DFT results

crystal & space group & case & functional & remark & result \\
\hline
Al(N(CH3)2)2(iPr-amd) adsorbed on Al/Co-terminated CoAl(110) & - & iPr-amd: N,N'-diisopropylacetamidinate & optB88-vdW//rev-vdW-DF2 & the same calculation in rev-vdW-DF2 missed its lab check & adsorption energy E_ads (negative = bound) -2.14 eV; formation energy relative to Al(s), CH4(g), NH3(g) and H2(g) 6.19 eV \\
Al_W substitutional defect in amorphous W64B20N16 & - & site-averaged & PBEsol on r²SCAN geometries & not checked against measurements; a learned potential made the glass & substitution energy with bulk Al and bulk W as reference states 0.15 eV \\
hydroxylated monoclinic ZrO2(-111) facet bearing 4.5 bridging OH groups per square nanometer & - & reaction RuCpEt(CO)2 → Ru(C5H5)(CO)2* + Et* (RuCpEt(CO)2 = dicarbonyl(cyclopentadienyl)(ethyl)ruthenium), 1.33 nm² supercell & HSE06-D3(BJ)//r²SCAN+rVV10 & r2SCAN+rVV10 missed its lab check on barriers; a higher saddle may lie on the way; a lower path may exist; the saddle covers only part of the step & ΔE‡ (from the adsorbed state) 2.07 eV; transition-state level, with the zero of energy at the separated reactants 1.02 eV \\
isolated neutral Cl–Se atom pair & - & spin-polarized (unrestricted), lowest state found & scalar-relativistic MP2 & unlike r2SCAN's & number of spin-up minus spin-down electrons with the atoms 0.8 Å apart 1 \\
cluster of 5 molybdenum atoms on the (101) face of α-cristobalite SiO2 bearing 4.9 NH2 groups per square nanometer & - & minimum-energy configuration found, non-reacted with the surface & rev-vdW-DF2 & the same calculation in r2SCAN+rVV10 missed its lab check; may include a change of the surface itself; rests on an intact structure that is metastable against reacting with the surface; the surface is metastable, as it has a lower form & energy per atom to break the cluster up completely into isolated adatoms on the surface 3.23 eV; energy required to detach a single atom from the cluster onto the bare surface as an isolated adatom 4.06 eV; excess energy per atom relative to the bulk metal 3.02 eV; average binding energy per atom of the supported cluster, free-atom reference (positive = bound) 3.74 eV; energy cost of dividing into two surface-bound clusters with 3 and 2 atoms 3.91 eV \\
first intermediate in the aqueous cleavage of the Si-Si bond of Si(OSiH3)3-SiH3 (a cluster model of silicon under its native oxide) by HF2⁻ & - & 3 further explicit waters, etchant at 1 mol/L, associative path; at this point: adduct & B3LYP-D4/C-PCM & - & length of the Si–Si bond to the leaving group 2.348 Å; Si–F bond distance (new bond) 1.802 Å; new bond–leaving group bond angle 85 ° \\
amorphous In-Ga-Zn oxide (In:Ga:Zn = 1:3:6) & - & O atom (bonded to 1 Ga and 3 Zn; 3.90 Å from the defect) at interstitial H (charge +1; as a hydroxyl; nearest metals Ga at 2.4 Å, In at 2.6 Å, In at 2.6 Å, Zn at 2.7 Å and Zn at 2.9 Å) & r2SCAN meta-GGA & not checked against measurements; a learned potential made the glass; without the cell's charged background, about 0.2 eV higher per unit of positive charge; with the core hole its sign may differ & O 1s BE shift (initial state only) vs. mean O BE of the defect-free film 0.43 eV; initial-state O 1s core-level shift (CLS) from the same atom's binding energy in the pristine structure 0.06 eV \\
bare W(110) slab & - & C atom (in C6H13S; bonded to 2 H and 2 C; C-C 1.52 to 1.53 Å) of reacted HexSH (split into C6H13S (on W) and H (on W)), at a coverage of 0.88/nm² & r²SCAN on r²SCAN+rVV10 geometries & other products may be lower & ground-state QTAIM charge of C 0.04 e; C Bader charge (core-hole state, incl. hole charge) -1.06 e; adsorbate Bader electron gain in the core-hole state (overstates charge transfer) 0.50 \\
AlH2Cl adsorbed on Al-terminated θ-CuAl2(001) & - & - & detailed balance with unit sticking on RPBE//rev-vdW-DF2 & the same calculation in rev-vdW-DF2 missed its lab check on binding energies & desorption rate constant at 200 °C, log10(k/s⁻¹) 3.8; desorption rate constant at 300 °C, log10(k/s⁻¹) 6.1; desorption rate constant at 400 °C, log10(k/s⁻¹) 7.6 \\
α-Al2O3 & - & substitutional C impurity at the Al site, charge +2, spin 1/2, about C1 symmetry, nucleus: Al with 6 O at 1.83 to 1.97 Å, 1.86 Å from the atom with the most spin & PBEsol on HSE06 geometries & the isotropic part lacks core polarization & ²⁷Al isotropic hyperfine coupling constant -19.4 MHz; axial hyperfine coupling constant b of ²⁷Al with A∥ = a + 2b 0.75 MHz \\
the reaction Ru(C2H5)Cl(CO)3* → RuCl(CO)3* + C2H5* on Ru(0001) & - & - & harmonic transition-state theory on r²SCAN+rVV10//rev-vdW-DF2 & the same calculation in rev-vdW-DF2 missed its lab check on barriers; only an estimate, as no saddle converged & 300 °C reverse rate constant per site at unit coverages, log10(k/s⁻¹) -4.6 \\
O vacancy in the vicinity of the a-In3GaZn2O8/a-HfO2 interface & - & 6.0 Å into the amorphous HfO2 from interface 2, total charge +1, reaction: H in the O vacancy → the vacancy + H on a nearby anion & r²SCAN + harmonic transition-state theory & one path at one site in one model; may include a change elsewhere in the stack; a lower spin state wasn't relaxed; only H's modes are counted; no tunnelling; not checked against measurements & factor by which the forward reaction is faster with hydrogen than with deuterium at 125 °C 1.6; factor by which the forward reaction is faster with hydrogen than with deuterium at 400 °C 1.5 \\
amorphous oxide with a metal composition of In:Ga:Zn = 4:2:3 & - & O atom (bonded to 1 In and 3 Zn; 3.99 Å from the defect) at interstitial H (charge +1; as a hydroxyl; nearest metals Ga at 2.3 Å, Zn at 2.4 Å, Ga at 2.8 Å, In at 3.1 Å and Zn at 3.2 Å) & LAK on r²SCAN geometries & such values missed their lab check; a learned potential made the glass & ¹⁷O quadrupolar coupling constant C_Q -1.16 MHz \\
orthorhombic NiSi & No. 62 & F_i migration, migration through the Si site with F kicking out its occupant, in the [010] direction of maximum diffusivity & r²SCAN+rVV10 + harmonic transition-state theory on rescaled r²SCAN geometries and vibrations & not checked against measurements; most of the impurity would be trapped at vacancies, so a measured diffusivity would be lower & log₁₀[D(100 °C)/(m² s⁻¹)] -15.5; log₁₀[D(400 °C)/(m² s⁻¹)] -11.5; log₁₀[D(800 °C)/(m² s⁻¹)] -9.7; activation energy for diffusion from the Arrhenius slope at 400 °C 0.65 eV; log₁₀ of the diffusivity prefactor in m²/s at 400 °C -6.6 \\
amorphous In-Ga-Zn oxide (In:Ga:Zn = 10:1:1) & - & In atom (bonded to 5 O at 2.05 to 2.17 Å), defect-free, quenched sample 3 & LAK on r²SCAN geometries & such values missed their lab check, which had only other elements; a learned potential made the glass & ¹¹⁵In quadrupolar coupling constant C_Q 281 MHz \\
a-HfO2 slab with 6.7 surface OH per nm² & - & (cyclopentadienyl)tris(dimethylamido)zirconium adsorbed, 1.19 nm² supercell & r²SCAN+rVV10 & includes a rearrangement of the surface; one patch of a glass that a learned potential made & nearest-neighbor distance from the molecule's Zr to surface O 2.15 Å; nearest-neighbor distance from the molecule's N to surface Hf 2.33 Å; maximum relative elongation of the molecule's Zr–N bonds on adsorption 14 %; sum of the Bader net atomic charges over the adsorbed molecule 0.02 e \\